Calculated properties

r²SCAN+SOC run on MgAl2Br8 (C2/c) finished: valence-band spin splitting = 0.00 meV, linear-in-k valence-band spin-splitting parameter = 0.00 eV Å, spin splitting of the conduction band = 0.00 meV, linear spin-splitting coefficient of the conduction band = 0.00 eV Å
r²SCAN+rVV10 run on CsAg2IrCl8 (P-1) finished: Ag atomic magnetic moment μ(Ag) = 0.26 μB, Ir atomic magnetic moment μ(Ir) = 0.39 μB